monoclinic AlGa4Ir2Co3 [C2/m, monoclinic]
functional: DFT (r2SCAN)
net magnetic moment μ: 0.00 μB per atom

tetragonal SnRu2Ta2Te [I-42d, tetragonal], (211) surface plane
functional: DFT (r2SCAN)
remark: may be polar
E_surf: 2.08 J/m²

monoclinic TiRb2O3 [C2/m, monoclinic]
functional: DFT (r2SCAN)
E_f: -2.56 eV/atom

Cu2SiTe3 [Cc]
functional: hybrid DFT (HSE06)
computed band gap Eg: 0.82 eV

rhombohedral Ta2Sc7N7 [R3m, rhombohedral]
functional: DFT (r2SCAN)
mass density: 6.50 g cm⁻³
energy relative to competing phases: 73 meV per atom
cohesion energy: 6.69 eV/atom
electronic density of states at the Fermi level N(EF): 0.19 per eV per atom

rhombohedral Mg3CaO4 [R-3m, rhombohedral], Cu in an interstitial position
functional: a hydrogen-like model (on r²SCAN's band mass)
remark: a hydrogen-like estimate
donor ionization energy ΔED from the conduction band edge: 0.04 eV

tetragonal GaMg2NaTe4 [I-42m, tetragonal]
functional: hybrid DFT (HSE06)
computed direct band gap: 2.80 eV
computed Eg (with SOC): 2.49 eV

orthorhombic WO3 [Pmn21, orthorhombic]
functional: DFT (r2SCAN)
computed band gap Eg: 2.49 eV
measured: WO3 (phase not stated): band gap = 2.7 eV (indirect, approximate)

orthorhombic FeMnZr [Imma, orthorhombic], (013) surface plane
functional: DFT (r2SCAN)
E_surf: 2.06 J/m²

orthorhombic GaCuPt2 [Pmmn, orthorhombic]
functional: DFT (r2SCAN)
E_f: -0.48 eV/atom

tetragonal AlPt9Co4Fe2 [P4/mmm, tetragonal]
functional: DFT (r2SCAN)
bulk modulus: 222 GPa

TaOsIr [Pnma], (103) surface
functional: DFT (r2SCAN)
E_surf: 2.79 J/m²

CsCuHfSe3 [Cmcm]
functional: hybrid DFT (HSE06)
mean atomic volume: 27.0 A^3/atom

orthorhombic PbZr5ThBa [Cmcm, orthorhombic]
functional: DFT (PBEsol)
net magnetic moment μ: 0.00 μB per atom

monoclinic Pt56IrCo15 [Cm, monoclinic]
functional: DFT (r2SCAN)
bulk modulus: 248 GPa

Ca15HfSn16O48 [R3]
functional: B3LYP
computed band gap Eg: 1.99 eV